First-principles data

Calculations on a 2D sheet of In₆TeSSe₄ in Cm (thickness 1 layer) with HSE06@PBE yield an ionization energy of 5.7 eV.
Calculations on In₄TeSe₂S in Pm with HSE06+D3(BJ) yield a computed band gap of 1.0 eV.
With MACE-MPA-0 (machine-learned potential), we obtain for InGaZnO₄ in R3m a formation energy of -1.8 eV/atom.
Calculations on a sheet of As2Se3 with DFT-PBEsol yield a lattice constant a of 4.137 Å, a lattice constant b of 12.02 Å, a mean distance to the nearest neighbour of 2.401 Å, a height between the outermost atoms of 2.941 Å and a mean distance from Se to its 2 nearest neighbours of 2.438 Å.
Calculations on a neutral vacant Ti site (VTi) in TiWN in P3m1 (27 atoms per supercell) with DFT-PBE yield a density of states within about 0.4 eV of the Fermi level of 0.486 states/eV per atom.
Calculations on a thin (110)-oriented layer of Mo (with a thickness of about 9 Å) with DFT-PBEsol yield a density of states within about 0.2 eV of the Fermi level of 0.968 states/eV per atom.
Calculations on the (001) tetragonal CsO₂ surface (17.9 Å thick layer) with DFT-PBE yield a surface energy of 0.1 J/m2.
Calculations on the (110) chalcopyrite BeSnP₂ surface (3.8 Å thick layer) with HSE06@PBE yield a computed band gap of 1.7 eV.
With DFT-PBEsol, we obtain for MgCdS₂ in R3m a volume of 24 Å³/atom.
With PBE0@PBE, we obtain for a neutral Te-on-Se antisite defect (TeSe) (site 2 of 2) in Cd₃SeTe₂ in P3m1 (36 atoms per supercell) a computed widest gap near the Fermi level of 1.845 eV and a computed gap between filled and empty levels of 1.845 eV.
Calculations on NaLiTa2O6 in R3 with DFT-PBEsol yield a formation energy of -2.7 eV/atom.
With HSE06@PBE, we obtain for Zn₂STe in P3m1 a computed band gap of 1.1 eV. When ZnS0.5Te0.5 (alloy) is measured, the band gap is 2.36 eV.
Calculations on a neutral vacant In site (VIn) (site 1 of 2) in ScInN₂ in P2/m (24-atom supercell, elemental reference states) with PET-OMat-S (machine-learned potential) yield a formation energy of 4.2 eV.
Calculations on Heusler TiFe2Sn in Fm-3m with DFT-PBE (remark: doubtful: it includes the strain energy of another functional's geometry) yield a formation energy of -0.3 eV/atom.
Calculations on SeS5 in C2 with PBE+D3(BJ) yield a computed band gap of 1.6 eV.
Calculations on Ti₂TaRu₃ in Cmmm with optB88-vdW (remark: doubtful: it includes the strain energy of another functional's geometry) yield a formation energy of -0.6 eV/atom.